{"compound": "amorphous SiO2 with 4.1 OH per nm²", "system": "band of the Si-O stretch of O bonded to Hf and Si (mixed with the motion of the slab's own bonds; the lower in wavenumber of 2 such; one mode per cell) at the reacting site before the step O-H* + (O)2Hf(C5H5)(NMe2)* → (O)3Hf(C5H5)* + HNMe2 (earlier: HfCp(NMe2)3 binds at O-H and loses NMe2 as HNMe2, then the grafted group loses NMe2 as HNMe2 to another O-H), 1.5 nm² cell", "method": "rev-vdW-DF2", "remark": "such values missed their lab check in r2SCAN+rVV10; one small patch, and a learned potential made the glass", "harmonic normal-mode frequency [cm⁻¹]": 928}